formula  symmetry  system  method  remark  oxygen-17 hyperfine interaction tensor eigenvalue closest to zero [MHz]  principal component of A(¹⁷O) with the second-largest magnitude [MHz]  ¹⁷O A-tensor eigenvalue of largest magnitude [MHz]  core-polarisation term of the isotropic ¹⁷O HFCC [MHz]
m-HfO2  -  nitrogen–calcium complex (N_{O}–Ca_{Hf}), charge 0, spin 1/2, on the O site with 3 Hf at a mean 2.08 Å, about C1 symmetry, nucleus: O with 4 Hf at 2.15 to 2.27 Å, 3.6 Å from the atom with the most spin  DFT-HSE06  -  -1.75  -1.81  -4.48  0.56
B1 MgO  -  titanium–nitrogen complex (Ti_{Mg}–N_{O}), charge -1, spin 1, about C2 symmetry, nucleus: O with 5 Mg at 2.02 to 2.14 Å and 1 Ti at 2.20 Å, 2.2 Å from the atom with the most spin, mean of 2 alike  DFT-HSE06  -  0.62  -1.74  3.51  1.16
rutile GeO2  P42/mnm, No. 136  nickel atom occupying a germanium lattice site (Ni_{Ge}), charge -2, spin 1, about D2h symmetry, nucleus: O with 2 Ge at 1.80 Å and 1 Ni at 2.00 Å, 2.0 Å from the atom with the most spin, mean of 2 alike  DFT-HSE06  -  -30.8  -31.0  -41.2  1.49
alpha-Al2O3  R-3c, No. 167  gallium–chlorine complex (Ga_{Al}–Cl_{O}), charge 0, spin 1/2, about C1 symmetry, nucleus: O with 3 Al at 1.81 to 1.91 Å, 2.47 Å from the atom with the most spin  DFT-HSE06  this charge is never the stable one  -14.1  -14.3  -23.3  2.07